Calculations on an O atom (bonded to 1 In, 1 Ga and 2 Zn; 3.03 Å from the defect) at an O vacancy (charge 0; the missing O was bonded to 1 In, 1 Ga and 1 Zn; nearest metals In at 1.6 Å, Ga at 1.6 Å, Zn at 2.7 Å, Zn at 3.1 Å and Ga at 3.4 Å) in amorphous InGaZnO4 with r2SCAN meta-GGA (remark: not checked against measurements; a learned potential made the glass; with the core hole its sign may differ) yield an initial-state chemical shift of the O 1s binding energy from its mean in the defect-free film of -0.05 eV and an O 1s BE shift (initial state only, same atom, defective minus pristine) of 0.08 eV.